Computed values

Within DFT-PBEsol, the trigonal Mg₆Pt₂Ag (10-11) surface (P-3m1, No. 164) (10.8 Å thin film) is found to have an electron work function of 3.77 eV.

Within DFT (r2SCAN), the orthorhombic Au₆CuAl₂ (010) surface (Fmmm, No. 69) (11.2 Å thin film) is found to have an electron work function of 4.59 eV.

Within DFT (r2SCAN), the tetragonal ordered Hf₀.₅Zr₀.₅Si (110) surface (P4/mmm, No. 123) (8.0 Å thin film) is found to have an electron work function of 4.59 eV.

Within r2SCAN+rVV10, the tetragonal CoPdSi (100) surface (P4/nmm, No. 129) (7.0 Å thin film) is found to have an electron work function of 4.84 eV.

Within DFT (LDA), the tetragonal Mg₄Sc₃Ag (110) surface (P4/mmm, No. 123) (12.3 Å thin film) is found to have an electron work function of 3.29 eV.

the trigonal Ta₂Mo₂CN (10-10) surface (P-3m1, No. 164) (13.4 Å thin film) was studied in DFT-PBEsol, where its electron work function equals 3.85 eV.

Within BEEF-vdW, the tetragonal RuCu₂Al₃ (110) surface (P4/mmm, No. 123) (12.8 Å thin film) is found to have an electron work function of 4.83 eV.

the tetragonal CsCo₂S₂ (100) surface (I4/mmm, No. 139) (5.6 Å thin film) was studied in DFT-PBEsol, where its electron work function equals 3.51 eV.

Within HISS, the tetragonal Co₈Au (001) surface (I4/mmm, No. 139) (3.5 Å thin film) (remark: doubtful: the run may have ended in a false, metastable or unconverged electronic or spin state) is found to have an electron work function of 4.06 eV.

Within DFT (LDA), the tetragonal Hf₂Ni₂Au (100) surface (P4/mbm, No. 127) (10.4 Å thin film) is found to have an electron work function of 3.99 eV.

Within DFT-PBEsol, the (110) surface of FeIr2Ni8 (C2/m) (3.4 Å film) is found to have an electron work function of 4.95 eV.

Within DFT (r2SCAN), a slab model of the (10-10) surface of HfRhAs (slab thickness of about 11 Å, indexed in the ordered cell, Hf atoms nearest the surface replaced with Zr) is found to have an electron work function of 3.33 eV.

Within DFT (r2SCAN), the trigonal Y₃ZnGa₂ (10-10) surface (P-3m1, No. 164) (12.9 Å thin film) is found to have an electron work function of 3.31 eV.

Within DFT-PBEsol, the rhombohedral NiAgAl₃ (11-20) surface (R3m, No. 160) (4.2 Å thin film) is found to have an electron work function of 4.44 eV.

The (11-20) surface of ScAuSi (P-6m2) (4.2 Å film) was studied in v2-sregTM, where its electron work function equals 4.44 eV.

Within HSE12s, the rhombohedral TiNbMo₄Ru₂ (10-10) surface (R-3m, No. 166) (6.4 Å thin film) is found to have an electron work function of 3.91 eV.

Within DFT-PBEsol, the (0001) facet of rhombohedral EuOF (europium oxyfluoride) (R-3m, No. 166) (12.8 Å thin film) is found to have an electron work function of 5.43 eV.

Experimentally, WO2 (P21/c) has a work function of 4.95 eV. The (110) facet of cubic WO₂ (tungsten dioxide) (Fm-3m, No. 225) (6.9 Å thin film) was studied in DFT-PBEsol, where its electron work function equals 4.01 eV.

the tetragonal Hf₂MoSi₂ (100) surface (P4/mbm, No. 127) (13.2 Å thin film) was studied in DFT (r2SCAN), where its electron work function equals 4.12 eV.

Within DFT (r2SCAN), the α-RhBi₂ (010) surface (3.4 Å thin film) is found to have an electron work function of 4.40 eV.

the monoclinic Ti₅O₂ (001) surface (C2/c, No. 15) (8.0 Å thin film) was studied in DFT (r2SCAN), where its electron work function equals 3.02 eV.

Within DFT-PBEsol, a (10-10) film of Ta2NbP3 (about 10 Å thick ({11-20} on the underlying hexagonal axes), with W for the outermost Ta) is found to have an electron work function of 4.42 eV.

the tetragonal Ca₅Pd₄Ag (101) surface (P4/mmm, No. 123) (13.7 Å thin film) was studied in r2SCAN+D3(BJ)-ATM, where its electron work function equals 3.38 eV.

the layered LiRhO₂ (11-20) surface (R-3m, No. 166) (9.1 Å thin film) was studied in vdW-DF2, where its electron work function equals 4.65 eV.